Computed values

DFT (PBEsol) run on copper manganese gallium selenide (CuMnGaSe3) (P1) finished: net magnetic moment μ = 0.83 Bohr magnetons per atom
hybrid DFT (HSE06) run on CoAu5In2 intermetallic (Pm) finished: net magnetic moment μ = 0.24 Bohr magnetons per atom
DFT (r2SCAN) run on W2Co3Pt4 intermetallic (C2/m) finished: net magnetic moment μ = 0.43 Bohr magnetons per atom
DFT (r2SCAN) run on Fe3Co2Pt intermetallic (P-3m1), (10-10) surface plane, 3.5 Å thick layer (remark: doubtful) finished: net magnetic moment μ = 2.35 Bohr magnetons per atom
DFT-LDA run on MnPtCuAl intermetallic (F-43m), (1 1 0) surface plane, 10.6 Å thick layer finished: net magnetic moment μ = 0.93 Bohr magnetons per atom
DFT (r2SCAN) run on TiVO4 (Pmc21) finished: net magnetic moment μ = 0.17 Bohr magnetons per atom
DFT (r2SCAN) run on scandium manganese iridium germanide (Sc3Mn2IrGe3) (Amm2) finished: net magnetic moment μ = 0.76 Bohr magnetons per atom
DFT-LDA run on (0001) Co surface (P6/mmm), 6.4 Å thick layer finished: net magnetic moment μ = 1.66 Bohr magnetons per atom
HISS run on (1 0 0) CoBaTe2O8 surface (C2/m), 12.7 Å thick layer finished: net magnetic moment μ = 0.25 Bohr magnetons per atom
r2SCAN+rVV10 run on Fe3Pt4Ni2 (C2/m), (100) surface, 3.9 Å film finished: net magnetic moment μ = 1.57 Bohr magnetons per atom
hybrid DFT (HSE06) run on FeCo2 intermetallic (C2/m), (0 0 1) surface plane, 7.9 Å thick layer finished: net magnetic moment μ = 2.34 Bohr magnetons per atom
DFT (r2SCAN) run on MgMn2Rh3 intermetallic (P4/mmm) finished: net magnetic moment μ = 1.35 Bohr magnetons per atom